DFT results

crystal  symmetry  system  theory  remark  result
Zn<sub>2</sub>Hg<sub>2</sub>SSe<sub>3</sub>  P3m1, trigonal  -  HSE06  -  volume 25.4 Å³/atom
LaCoGe  P4/nmm, tetragonal  opposite spins on successive (001) layers  vdW-DF-cx  doubtful: it includes the strain energy of another functional's geometry  energy relative to the ferromagnetic start 1.45 meV per Co atom
TiMo2Al2  P4/mbm  -3.6% biaxial strain in the (110) plane, other dimensions held  PBEsol  -  density of states within about 0.2 eV of the Fermi level 0.368 states/eV per atom; energy relative to the unstrained cell 58.38 meV/atom; mean in-plane stress, positive in tension -18.56 GPa
Au<sub>9</sub>InSn<sub>2</sub>  P-6m2, hexagonal  +3% (0001) biaxial strain, out-of-plane dimension fixed  r2SCAN  -  density of states within about 0.4 eV of the Fermi level 0.345 states/eV per atom; mean in-plane stress, positive in tension 4.301 GPa
Cs2HfF4Br2  C2/m  +1% biaxial strain in the (001) plane  HSE06  -  theoretical band gap 6.28 eV
Fe<sub>3</sub>Ni  Immm, orthorhombic  pressurized to 2 GPa  EAM (force field)  -  volume 11.1 Å³/atom
Ag<sub>2</sub>ZnSnS<sub>3</sub>Te  Cm, monoclinic  Cm ordered phase, 67% dissimilar pairs  MS-PBEl  doubtful: it includes the strain energy of another functional's geometry  energy of formation -0.23 eV/atom
Zr<sub>2</sub>Ag<sub>2</sub>Tl<sub>3</sub>Sn  Fmmm, orthorhombic  -  SevenNet-0 (machine-learned potential)  -  energy of formation -0.03 eV/atom
MgSc<sub>2</sub>Rh  P4/mmm, tetragonal  -  HSE12s  -  volume 19.8 Å³/atom
CrFCl2  Immm  -1% biaxial strain in the (001) plane  vdW-DF-C09  -  theoretical band gap 0.66 eV
Fe<sub>13</sub>Ni  Amm2, orthorhombic  ε<sub>biax</sub> = -0.75% in the (100) plane  r2SCAN  doubtful: it relaxed to a cell whose proportions differ from the given one's by over 8%  density of states within about 0.4 eV of the Fermi level 0.738 states/eV per atom; spin polarisation near the Fermi level -64.70 %; largest spin moment on one atom 2.908 μB; energy relative to the unstrained cell 1.687 meV/atom; mean in-plane stress, positive in tension -2.932 GPa
BaLaZnNbO<sub>6</sub>  P1, triclinic  -  MACE-MPA-0 (machine-learned potential)  -  volume 13.8 Å³/atom
Ge<sub>2</sub>SSe  P4/mmm, tetragonal  -  rSCAN  -  energy of formation -0.13 eV/atom
InF3  R-3c  -3% biaxial strain in the (0001) plane  MACE-MPA-0+D3(BJ) (machine-learned potential)  -  energy relative to the unstrained cell 2.409 meV/atom; mean in-plane stress, positive in tension -0.903 GPa
Rb<sub>2</sub>LaBiS<sub>4</sub>  P2/m, monoclinic  pressurized to 1 GPa  optB86b-vdW  -  theoretical band gap 2.00 eV
Li<sub>2</sub>BeSiTe<sub>4</sub>  P1, triclinic  ε<sub>biax</sub> = +1.5% in the (001) plane  PBEsol  doubtful  hole mass (harmonic mean over directions) 0.614 m_e